Computed values

Formula	System	Method	Remark	Result
perovskite KNbO3	(001) film at +1% biaxial strain, space group Amm2, pseudocubic axes a ≤ b	PBEsol on r²SCAN+rVV10 geometries	this method missed its lab check	ε_∞,aa 5.18; ε_∞ along b 5.18; optical dielectric constant along the c axis 5.91
alpha-quartz silica	carbon–copper defect pair (C_Si–Cuᵢ), charge +1, atom: O with 1 C at 1.45 Å, 1 Si at 1.68 Å and 1 Cu at 2.06 Å, 1.4 Å from the defect	r²SCAN ΔSCF	such values missed their lab check	O 1s binding energy shift with respect to the pristine bulk 1.61 eV; O 1s initial-state CLS vs. defect-free bulk 2.10 eV; core-hole screening component of the oxygen 1s XPS chemical shift vs. the defect-free crystal -0.49 eV
c-silicon	manganese at an interstitial site, global-minimum configuration found for each charge state	HSE06 hybrid DFT	-	formation energy relative to the unstrained crystal at -1.5% hydrostatic volume strain, defect charge 0 33 meV; formation energy relative to the unstrained crystal at +1.5% hydrostatic volume strain, defect charge 0 -32 meV; strain-induced change in formation energy of the defect in charge state 0, most favourable orientation, (001) biaxial strain of -2% 3 meV; ΔE_form (-1% strain, uniaxial stress ∥ [110], q = 0, most stable orientation) 2 meV; ΔE_form (+1% strain, uniaxial stress ∥ [110], q = 0, most stable orientation) -31 meV
gaseous SiFI	name: fluoroiodosilylene	ωB97M-V without VV10//ωB97X-D3(BJ)	not checked against measurements	rotationally averaged electronic polarisability in the static limit 9.88 Å³
amorphous InZnO_x (In/Zn = 5/1)	In atom (bonded to 6 O; to 5 O without the defect; 2.32 Å from the defect) at an O vacancy (charge +2; the missing O was bonded to 4 In; nearest metals In at 2.1 Å, In at 2.2 Å, In at 2.3 Å, In at 2.3 Å and In at 3.4 Å)	HSE06 on r²SCAN geometries	such values missed their lab check, which had only other elements; a learned potential made the glass; includes a lasting rearrangement of the glass	C_Q (e²qQ/h) of ¹¹⁵In 295 MHz
gas-phase ion-pair formation e⁻ + ZnCl(NEtMe) → Zn(NEtMe)⁺ + Cl⁻ + e⁻	-	ωB97M-V//ωB97X-D3(BJ)	not checked against measurements	minimum energy thermochemically required for the reaction at 0 K 8.25 eV
antipolar orthorhombic (Pbca) HfO2 with In on 6.25% of the cation sites and Nb on 6.25% of the cation sites	stress-free, one quasi-random Hf28In2Nb2O64 cell	DFT-LDA	not checked against measurements	smallest pseudocubic lattice constant 4.947 Å; second-longest pseudocubic lattice parameter 5.002 Å; largest pseudocubic lattice parameter 5.174 Å
a-HfO₂ with an areal fluorine density of 6.7×10¹⁴ cm⁻²	reaction Hf* + 4 F* + 4 SiBr4(g) → Hf vacancy + HfBr4(g) + 4 SiFBr3(g) at a top Hf atom (originally bonded to 5 F and 1 O), cell area 1.19 nm²	ωB97M-V//r²SCAN+rVV10	r2SCAN+rVV10 missed its lab check on which materials etch; one patch of a glass that a learned potential made; the surface is metastable, as it has a lower form	overall reaction energy per atom removed 3.12 eV